DFT results

tetragonal rubidium hydride (I4/mmm), neutral Rb self-interstitial, under -2% of biaxial strain in the (001) plane, 32-atom cell; PBE+D3 (remark: doubtful); total spin moment m_s of the cell 0.000 μ_B; highest spin magnetic moment among all atomic sites 0.000 μ_B
cubic aluminium antimonide (F-43m), (110)-oriented surface, 8.7 Å film; r2SCAN meta-GGA; theoretical electronic band gap 1.03 eV [experiment: bulk AlSb (zincblende, F-43m): band gap 1.62 eV]
orthorhombic LaThW2B8 (Amm2); r2SCAN meta-GGA; average distance between La and its 18 nearest neighbours 2.934 Å
C40 NbSi2 (P6422), (0001) surface, 6.6 Å film; RPBE (remark: doubtful: it includes the strain energy of another functional's geometry); specific surface energy 2.10 J m-2
Li3InGa, slab cut parallel to the (11-20) plane, about 9 Å thick, with Cd for the outermost In; GGA-PBE; theoretical electronic band gap 0.00 eV
monoclinic ordered InSe0.5S0.5 (C2/m), 2D slab, 1 layer; DFT-LDA (remark: doubtful: it includes the strain energy of another functional's geometry); ΔE_f -0.40 eV atom⁻¹
monoclinic Ga3AlP2As2 (Cm), (010)-oriented surface, 9.8 Å film; r2SCAN meta-GGA; electron affinity (EA) 4.36 eV
cubic TaSi3Ge4 (P-43m), Al on the Si site, 16.7% Al; GGA-PBE (remark: doubtful); density of states N(E) averaged over approximately E_F ± 0.4 eV 0.242 states/eV per atom
rhombohedral SrPbTiSnO6 (R3m); LDA+U; theoretical electronic band gap 2.70 eV
orthorhombic Ti2NbWCo8 (Pmm2), neutral Ti-site vacancy (next to 12 Co, 2 Nb and 2 Ti), 24-atom cell, from the pure elements; GGA-PBEsol; formation enthalpy 3.23 eV
B1 zinc monoxide, (110)-oriented surface, 12.1 Å film; GGA-PBEsol (remark: doubtful: the gap is so narrow that the bands may be crossed or inverted); theoretical minimum vertical band gap 0.043 eV [experiment: bulk ZnO (P63mc): band gap 3.35 eV (300 K)]
rhombohedral ordered AlP0.5Sb0.5 (R3m), neutral Al-site vacancy (next to 1 P and 3 Sb), 28-atom cell, from the pure elements; GGA-PBE (remark: doubtful); formation enthalpy 1.92 eV
monoclinic IrCoSi2 (P21), (001)-oriented surface, 13.9 Å film; GGA-PBE; E_vac − E_F 4.67 eV
zinc-blende cadmium(II) selenide, (110)-oriented surface, 4.3 Å film; GGA-PBEsol; ionization potential 5.73 eV [experiment: CdSe (wurtzite, P63mc): ionisation energy 6.62 eV ((110) face, photothreshold)]
Cs2Pb2BrCl5 (I4/mmm); PBE+D3(BJ); theoretical electronic band gap 1.88 eV
trigonal Ga3Al3PSb5 (P3m1), neutral Al-site vacancy (site 1 of 3), 36-atom cell; HSE06 hybrid DFT; total spin moment m_s of the cell 0.982 μ_B; highest spin magnetic moment among all atomic sites 0.125 μ_B
vacancy-ordered double perovskite cesium hexachlorostannate(IV), (111)-oriented surface, 11.9 Å film; DFT-LDA; ionization potential 6.91 eV
B20 cobalt monogermanide (P213), (001)-oriented surface, 4.6 Å film; r2SCAN meta-GGA; E_vac − E_F 4.58 eV
wurtzite germanium carbide (P63mc); GGA-PBEsol; average high-frequency dielectric constant 7.990; n_∞ (orientational average) 2.827; birefringence Δn (n_e − n_o) 0.061
cubic copper (Fm-3m), neutral monovacancy, 27-atom cell; GGA-PBE; density of states N(E) averaged over approximately E_F ± 0.4 eV 0.261 states/eV per atom
rhombohedral thallium arsenic selenide (R3m); HSE06@PBE; theoretical electronic band gap 0.71 eV [experiment: band gap 1.3 eV]
cubic Y3ScCu4 (Im-3m), neutral Y-site vacancy, 32-atom cell, from the pure elements; r2SCAN meta-GGA; formation enthalpy 2.36 eV
W2MoO9 (P-3m1); GGA-PBEsol; unit-cell edge length a 5.378 Å; c-axis lattice parameter 6.584 Å; ρ_calc 6.119 g cm⁻³; average nearest-neighbor distance 1.899 Å; average distance between W and its 6 nearest neighbours 1.904 Å
cubic ordered Ta3Ge0.5Si0.5 (Pm-3); r2SCAN meta-GGA; unit-cell edge length a 5.128 Å; ρ_calc 14.61 g cm⁻³; average nearest-neighbor distance 2.622 Å; average distance between Ge and its 12 nearest neighbours 2.872 Å